At the r2SCAN meta-GGA level, CsLa(NH2)4 (space group Cc, no. 9) shows a volume of 13.5 Å³/atom. According to r²SCAN+U, NiPtF6 (space group R-3) has a shear modulus of 31.5 GPa, a Young's modulus of 77.9 GPa, a Poisson ratio of 0.24, a density of 6.38 g/cm³, a hydrostatic bulk modulus of 46.4 GPa and a universal anisotropy index of 2.5. Measurements on it find a density of 6.35 g/cm³ (LiSbF6 type, powder). According to r2SCAN meta-GGA, Li3TlCl6 (space group R3, no. 146) has an electron mass (in the ab plane) of 1.6 m_e and an electron mass (along c) of 1.3 m_e. According to r²SCAN+rVV10, C10H8N4O2 (space group P2_1/c, no. 14) has a mean Bader charge (C) of 0.68 e, a mean Bader charge (H) of 0.10 e, a mean Bader charge (O) of -1.14 e and a mean Bader charge (N) of -1.32 e.